{"formula": "Co2Pb5", "sg": "R-3m", "xc": "DFT-r2SCAN", "density of states within about 0.2 eV of the Fermi energy [states/eV per atom]": 0.607, "isotropic shear modulus μ (Hill approximation) [GPa]": 23.23, "aggregate Young's modulus Y (VRH) [GPa]": 62.59, "C11 [GPa]": 95.62, "C12 [GPa]": 52.66, "C13 [GPa]": 52.65}